DFT results

formula  space group  case  theory  remark  result
the reaction HI* + O* → OH* + I* on Mo(321)  -  -  r2SCAN+rVV10//rev-vdW-DF2  not checked against measurements  energy of reaction with all species adsorbed separately -1.90 eV
the reaction CH3CH2CH2* → CH3CH2CH* + H* on N/Ti-terminated TiN(100)  -  -  harmonic transition-state theory on RPBE//rev-vdW-DF2  -  log10(kf/s⁻¹) at 200 °C -11.5; log10(kf/s⁻¹) at 300 °C -7.4; log10(kf/s⁻¹) at 400 °C -4.5; log10(k_rev/s⁻¹) at 300 °C, per site at unit coverages 6.8
hexagonal ZnO  P6_3mc  substitutional In on the Zn site at the (11-20) prismatic stacking fault, R = 1/2[1-101], q = +1  r²SCAN  not checked against measurements  E_seg at the site nearest the fault plane, negative for binding -0.037 eV
free-standing (111) slab of polar orthorhombic (Pca21) Hf0.5Zr0.5O2 with 3 cation layers  -  c-axis polarization, plane-by-plane Hf/Zr alternation, top and bottom each with 4 × (2 F in place of one O) per 45 Å² cell  r2SCAN+rVV10  not checked against measurements  energy of the parent bulk crystal relative to the bulk monoclinic (P21/c) phase 38.7 meV per cation